Formula; Symmetry; System; Theory; Result
Na2Ga2O2SSe; Pm; ε_biax = +2% in the (001) plane, all other strains zero; DFT-r2SCAN; "energy relative to the unstrained structure 5.496 meV per atom; mean in-plane normal stress in the tension-positive convention 2.212 GPa"
Ruddlesden-Popper Ba2SnO4; I4/mmm; +2% uniaxial strain along [110]; DFT-PBEsol; "energy relative to the unstrained structure 2.926 meV per atom; applied uniaxial stress (σ > 0 for tension) 2.862 GPa"
Ge3Ga3Sb3SeS2; P31m; -1% strain applied along the [11-20] axis; MACE-MPA-0+D3(BJ) (machine-learned potential); "energy relative to the unstrained structure 0.293 meV per atom; applied uniaxial stress (σ > 0 for tension) -0.354 GPa"
rhombohedral graphite (carbon); -; biaxial ε_∥ = -3.6%, (0001) plane; r2SCAN+rVV10; "energy relative to the unstrained structure 100.5 meV per atom; mean in-plane normal stress in the tension-positive convention -55.85 GPa"
ordered Cd0.4Hg0.4Zn0.2S; R3m; ε_biax = +1.5% in the (0001) plane, all other strains zero; DFT-r2SCAN; "energy relative to the unstrained structure 4.498 meV per atom; mean in-plane normal stress in the tension-positive convention 1.910 GPa"
ordered MgSe0.25Te0.75; R3m; biaxial ε_∥ = -1.6%, (0001) plane; PBEsol+D3; "energy relative to the unstrained structure 3.411 meV per atom; mean in-plane normal stress in the tension-positive convention -1.116 GPa"
tetragonal silicon disulfide; -; -3% strain applied along the [001] axis; DFT-PBEsol; "energy relative to the unstrained structure 1.257 meV per atom; applied uniaxial stress (σ > 0 for tension) -0.622 GPa"
tetragonal germanium dioxide; -; +6.75% shear deformation between [001] and [110]; DFT-HSE06; "energy relative to the unstrained structure 20.93 meV per atom; shear stress 10.72 GPa"